amorphous SiO2 with 4.1 F per nm², band of the symmetric Si-F stretch of F bonded to Si (one mode per cell), 1.5 nm² cell
functional: DFT (PBEsol)
remark: such values missed their lab check in r2SCAN+rVV10; one small patch, and a learned potential made the glass
harmonic normal-mode frequency: 889 cm^-1

InGaZnO4 in the amorphous state, In atom (with a share of the trapped electrons; neighbours O at 2.19, 2.45 and 2.45 Å; nearest metal Ga at 2.81 Å; 2.55 Å from the defect) at an O vacancy holding one H (charge -1; as H on metal; the missing O was bonded to 1 Ga and 2 Zn; nearest metals Ga at 1.8 Å, Zn at 2.1 Å, In at 2.5 Å, Zn at 3.0 Å and Zn at 3.4 Å)
functional: HSE06 on r²SCAN geometries
remark: such values missed their lab check, which had only other elements; a learned potential made the glass; metals trap two of the electrons, and in HSE06 such forms are almost never as stable as charge +1; includes a lasting rearrangement of the glass
¹¹⁵In quadrupole coupling C_Q (eQV_zz/h): -393 MHz
η (EFG): 0.22